Calculated properties

r2SCAN predicts that an isolated Cd solute atom in Zr4CN3 [R-3m] has a ΔH_sol(Cd) of 2.29 eV, a Cd dissolution enthalpy under solute-saturated conditions of 2.29 eV and a Cd-induced volume change per dopant atom of 2.4 Å^3.